DFT results

Fe$_2$Co$_5$Ge (Pbam, no. 55) | DFT (r2SCAN) | density: 8.74 g/cm³ | energy above competing phases: 97 meV/atom | cohesive energy: 4.67 eV/atom | states at Fermi level: 0.57 per eV per atom